DFT results

Calculations on tetragonal potassium sodium manganese chloride K2NaMnCl6 (I4/m, no. 87) with r²SCAN+U+rVV10 shifted to the HSE06 gap yield a refractive index at 589 nm (across c) of 1.90 and a refractive index at 589 nm (along c) of 1.12.
Calculations on Na2AgGdBr6 (C2) with r²SCAN+rVV10 yield a net moment of 0.70 μB/atom.
With DFT (r2SCAN), we obtain for monoclinic La-In-Sn compound La3InSn3 (C2/m, no. 12) an electrons per atom (filled shells, La 5d) of 2.2, a band centre from the Fermi level (filled shells, La 5d) of -1.68 eV, an electrons per atom (filled shells, La 4f) of 0.1, a band centre from the Fermi level (filled shells, La 4f) of -1.39 eV, an electrons per atom (filled shells, In 5s) of 1.1 and a band centre from the Fermi level (filled shells, In 5s) of -5.78 eV.
With r²SCAN shifted to the HSE06 gap, we obtain for monoclinic SrLa2TeO7 (P2_1/c, no. 14) an onset of direct absorption at 1 per μm of 5.15 eV, a calculated onset above band gap of 0.34 eV, an onset of direct absorption at 10 per μm of 5.78 eV, a direct absorption at 589 nm of 0.00 per μm and an efficiency of an ideal solar cell 0.5 μm thick by direct absorption of 0.0 %.
With r²SCAN+rVV10, we obtain for Rb3Tl2PaS6 (C2/m) a calculated band gap with spin-orbit coupling of 0.00 eV.
With DFT (r2SCAN), we obtain for tetragonal Ag-Al compound Ag6Al (I4/mmm, no. 139) a permittivity at 633 nm (ε1) of -11 and a permittivity at 633 nm (ε2) of 7.3.
With DFT (r2SCAN), we obtain for cubic palladium gallium boride Pd6Ga2B (Fm-3m, no. 225) a shear modulus of 33.3 GPa, a Young's modulus of 93.9 GPa, a Poisson ratio of 0.41, a density of 10.3 g/cm³, a hydrostatic bulk modulus of 171 GPa and a universal anisotropy index of 0.10.
With DFT (r2SCAN), we obtain for orthorhombic calcium palladium phosphide Ca3Pd7P2 (Cmmm, no. 65) a nearest neighbours (Pd–P) of 2.29 Å and a nearest neighbours (Ca–Pd) of 2.89 Å.